the gas-phase dissociative electron attachment e⁻ + MgCpCl → MgCp + Cl⁻ was studied in r2SCAN-D4//ωB97X-D3(BJ) (remark: not checked against measurements), where its thermochemical threshold at 0 K equals 1.27 eV.
the gas-phase ion-pair formation e⁻ + Co(acac)(C2H4) → Co(C2H4)⁺ + acac⁻ + e⁻ (acac: acetylacetonato) was studied in B2GP-PLYP-D3(BJ)//ωB97X-D3(BJ) (remark: not checked against measurements; spin-contaminated), where its thermochemical threshold at 0 K equals 7.51 eV.
the gas-phase dissociative ionization e⁻ + P(NH2)(OtBu)2 → P(OtBu)2 + NH2⁺ + 2 e⁻ was studied in r2SCAN-D4//ωB97X-D3(BJ) (remark: not checked against measurements), where its thermochemical threshold at 0 K equals 14.42 eV.
the gas-phase DEA pathway of Mn(NH2)(CO)3 with Mn(CO)3⁻ as the ionic fragment and NH2 as the neutral fragment was studied in B2GP-PLYP-D3(BJ)//ωB97X-D3(BJ) (remark: not checked against measurements; the double hybrid and the other functionals disagree; a ground state's spin is unsure), where its thermochemical threshold at 0 K equals 3.64 eV.
Within r2SCAN-D4//ωB97X-D3(BJ), the gas-phase dissociative electron attachment e⁻ + AlMe3(AsH3) → AlMe2(AsH3)⁻ (as loosely held pieces) + CH3 (remark: not checked against measurements; another form is lower in this method) is found to have a thermochemical threshold at 0 K of 2.70 eV.
Within PBE0-D3(BJ)//ωB97X-D3(BJ), the gas-phase ion-pair formation e⁻ + ZrCl3(hmds) → ZrCl2(hmds)⁺ (rearranged) + Cl⁻ + e⁻ (hmds: bis(trimethylsilyl)amido) (remark: not checked against measurements) is found to have a thermochemical threshold at 0 K of 6.96 eV.
Within PBE0-D3(BJ)//ωB97X-D3(BJ), the gas-phase dissociative ionization e⁻ + TaCl4(SMe) → TaCl4 + SMe⁺ (rearranged) + 2 e⁻ (remark: not checked against measurements) is found to have a thermochemical threshold at 0 K of 10.74 eV.
the gas-phase dissociative ionization e⁻ + Zr(NMe2)3(SMe) → Zr(NMe2)2(SMe) + NMe2⁺ (rearranged) + 2 e⁻ was studied in PBE0-D3(BJ)//ωB97X-D3(BJ) (remark: not checked against measurements), where its thermochemical threshold at 0 K equals 9.61 eV.
Within r2SCAN-D4//ωB97X-D3(BJ), the gas-phase dissociative electron attachment e⁻ + GeCpMe3 → GeCpMe2⁻ + CH3 (remark: not checked against measurements) is found to have a thermochemical threshold at 0 K of 1.43 eV.
Within PBE0-D3(BJ)//ωB97X-D3(BJ), Pd(OH)(CF3COCHCOCF3) + e⁻ → Pd(OH) + [CF3COCHCOCF3]⁺ (rearranged) + 2 e⁻, gas phase (hfac: hexafluoroacetylacetonato) (remark: not checked against measurements) is found to have a thermochemical threshold at 0 K of 13.06 eV.
Within r2SCAN-D4//ωB97X-D3(BJ), the gas-phase dissociative ionization e⁻ + Hf(NMe2) → Hf + NMe2⁺ (rearranged) + 2 e⁻ (remark: not checked against measurements; an atom's spin-orbit lowering may be too small) is found to have a thermochemical threshold at 0 K of 9.84 eV.
electron-impact ion-pair formation from the gas-phase NbF$_5$–tetrahydrofuran adduct, giving NbF$_5$⁻ and the THF radical cation with the electron scattered (thf: tetrahydrofuran) was studied in r2SCAN-D4//ωB97X-D3(BJ) (remark: not checked against measurements), where its thermochemical threshold at 0 K equals 8.51 eV.
the gas-phase dissociative ionization e⁻ + Mg(EtCp)(NH2) → Mg(NH2) + EtCp⁺ + 2 e⁻ was studied in B2GP-PLYP-D3(BJ)//ωB97X-D3(BJ) (remark: not checked against measurements; a ground state's spin is unsure), where its thermochemical threshold at 0 K equals 11.31 eV.
the gas-phase ion-pair formation e⁻ + V(NMe2) → V⁻ + NMe2⁺ (rearranged) + e⁻ was studied in r2SCAN-D4//ωB97X-D3(BJ) (remark: not checked against measurements), where its thermochemical threshold at 0 K equals 8.57 eV.
the gas-phase dissociative electron attachment e⁻ + LaCp2H → LaCpH⁻ + Cp was studied in ωB97M-V//ωB97X-D3(BJ) (remark: not checked against measurements), where its thermochemical threshold at 0 K equals 3.91 eV.
Within r2SCAN-D4//ωB97X-D3(BJ), the gas-phase ion-pair formation e⁻ + Sb(OH)(OiPr)2 → Sb(OH)(OiPr)⁻ + OiPr⁺ (rearranged) + e⁻ (remark: not checked against measurements) is found to have a thermochemical threshold at 0 K of 7.81 eV.